r2SCAN+rVV10 predicts that a free-standing α-Al2O3(0001) slab (corundum, R-3c) with 8 cation layers (indexed with a = 4.8 Å, b = 4.8 Å, c = 13.0 Å, clean slab biaxially strained by -2%) (remark: not checked against measurements) has an in-plane σ_bulk parallel to the 4.66 Å cell edge at the same strain (σ > 0 in tension) of -13.17 GPa, a tension-positive in-plane stress of the strain-matched bulk at right angles to the 4.66 Å cell edge of -13.16 GPa, a magnitude of the in-plane shear component of the bulk stress tensor at the same strain (x along the 4.66 Å cell vector) of 0.01 GPa, a surface stress along the 4.66 Å cell edge (tensile positive) of -4.62 N/m, an in-plane surface stress normal to the 4.66 Å lattice vector (positive = tensile) of -4.62 N/m and an abs. shear surface stress (along the 4.66 Å cell axis) of 0.00 N/m.